{"compound": "RhPdB", "space_group": "Fdd2", "method": "r²SCAN", "Rh 4d partial density of states at the Fermi level per eV per Rh atom": 0.58, "Pd 4d partial density of states at the Fermi level per eV per Pd atom": 0.42, "B 2p partial density of states at the Fermi level per eV per B atom": 0.097}
{"compound": "Sr8NiCu2", "space_group": "C2/m", "method": "r²SCAN+rVV10", "spontaneous magnetization [T]": 0.003, "spin polarization of the density of states at the Fermi level [%]": -20}
{"compound": "NbW3", "space_group": "Fm-3m", "method": "r²SCAN", "shortest Nb–W distance [Å]": 2.77, "shortest W–W bond length [Å]": 2.77}
{"compound": "Mg8AuGa2", "space_group": "Immm", "method": "r²SCAN", "interband ε2 at 0.5 eV": 78, "interband ε2 at 0.75 eV": 34, "interband ε2 at 1 eV": 34, "interband ε2 at 1.25 eV": 35, "interband ε2 at 1.5 eV": 47, "interband ε2 at 2 eV": 37}